[HSE06] HfSiO4 (space group I41/amd), La on Hf's site next to La on Hf's site, charge 0, spin 1, about C1 symmetry, nucleus: O with 1 Si at 1.65 Å and 2 Hf at 2.17 to 2.29 Å, 2.26 Å from the atom with the most spin (remark: the defect's images may have set the spin's place): isotropic ¹⁷O hyperfine coupling a = -25.7 MHz, axial ¹⁷O hyperfine coupling b (A∥ = a + 2b) = -26.9 MHz, quadrupole coupling eQVzz/h of ¹⁷O = 3.96 MHz, field-gradient asymmetry η = 0.83, net spin on the atom (in its Voronoi cell) = 0.321 electrons, net s spin on the atom (in its PAW sphere) = 0.009 electrons
[HSE06 on r²SCAN geometries] amorphous gallium-zinc oxide (1:1 Ga:Zn), O atom (bonded to 3 Ga and 1 Zn at 1.87 to 2.27 Å), non-defective cell, melt-quench realization 4 (remark: such values missed their lab check; a learned potential made the glass): quadrupole coupling C_Q of ¹⁷O = 3.20 MHz
[r²SCAN] o-hafnium oxide (space group Pca2_1, no. 29), C-for-O substitution (C_{O}), at the O site with 4 Hf neighbors (average distance 2.18 Å), spin moment 0 μB in the +4 charge state and 1 μB in the +3 charge state, with the +3 charge state in a metastable structure (remark: it has rearranged away from the named sites; such values missed their lab check): relaxation energy (charge +4, from the geometry of charge +3) = 1.31 eV, Huang Rhys factor (charge +4, from the geometry of charge +3) = 64, effective phonon energy (charge +4, along the +4/+3 configuration coordinate) = 17 meV, effective phonon energy (charge +3, along the +4/+3 configuration coordinate) = 17 meV, emission width at 0 K (hole capture at charge +3) = 0.46 eV
[r²SCAN with a full core hole] amorphous indium-zinc oxide (1:3 In:Zn), O atom (neighbours Zn at 1.94 Å (which has 4 O), Zn at 1.95 Å (4 O), Zn at 1.98 Å (4 O), Zn at 2.10 Å (4 O)), quenched, defect-free, sample ID 6, 1 eV broadening applied, energy calibrant: measured ZnO peak (remark: not checked against measurements; a learned potential made the glass): peak cross-section of the O K-edge absorption (1st of 2 peaks) = 0.90 Mb, peak cross-section of the O K-edge absorption (2nd of 2 peaks) = 1.07 Mb
[r²SCAN+rVV10] (010)-oriented NiSi (Pnma axes, b shortest) with 10.6 sulfur atoms per square nanometer adsorbed on its previously bare surface, 1.13 nm² slab cell (remark: a rebuilt layer, which a real surface needn't reach; from a provisional projection; the starting surface has a lower form): mean S-Si ICOHP (added S bonded to 2 Si) = -6.39 eV, mean S-Si bond order ICOBI (added S bonded to 2 Si) = 0.90
[transition-state theory with Eckart tunneling on PW6B95-D3(BJ)//ωB97X-D3(BJ)] gas-phase proton-transfer reaction WO(NH2)2F2 + NH3 → WO(NH2)3F + HF (remark: the same calculation in ωB97M-V missed its lab check on rates): log10 of the rate constant in cm³ molecule⁻¹ s⁻¹ (100 °C, high-pressure limit) = -19.6, log10 of the rate constant in cm³ molecule⁻¹ s⁻¹ (200 °C, high-pressure limit) = -18.3, log10 of the rate constant in cm³ molecule⁻¹ s⁻¹ (300 °C, high-pressure limit) = -17.4, log10 of the rate constant in cm³ molecule⁻¹ s⁻¹ (400 °C, high-pressure limit) = -16.8
[r²SCAN+rVV10] O adsorbed on clean diamond C(100)-2×1 with unbuckled dimers, 7.9 atoms/nm², 1.01 nm² slab cell (remark: a rebuilt layer, which a real surface needn't reach; r2SCAN+rVV10's magnetism here may be an artefact): mean Bader charge before the modification (surface C bonded to 1 O of the added atoms) = 0.00 e, mean Bader charge after the modification (surface C bonded to 1 O of the added atoms) = 0.64 e, mean length of the intact back bonds to C before the modification (surface C bonded to 1 O of the added atoms) = 1.518 Å, mean length of the intact back bonds to C after the modification (surface C bonded to 1 O of the added atoms) = 1.541 Å
[harmonic transition-state theory on rev-vdW-DF2] the reaction CH2CH* → C2H2* + H* on Si/Ti-terminated Ti5Si3(0001) (remark: this method missed its lab check on barriers; the program warned about an electronic state; no saddle, as the path falls straight to the products): log10 of the backward rate constant in s⁻¹ (300 °C, per site at unit coverages) = -3.6